| Crystal | Case | Method | Remark | Bulk-referenced EA on the higher-vacuum-level side of the slab [eV] | Bulk-referenced electron affinity (lower-vacuum-level side) [eV] |
|---|---|---|---|---|---|
| free-standing ZrO2 slab (parent phase: tetragonal P42/nmc, orientation: (110), cation layers: 6) | 1 oxygen per 26 Å² of each face exchanged for 2 chlorine apiece, indices for lattice parameters 3.6, 3.6 and 5.2 Å | one-shot HSE06 on r2SCAN+rVV10 orbitals and geometries | not checked against measurements; it may have no barrier to the lower form; only metastable; the k-mesh can miss a band edge | 3.95 | 3.93 |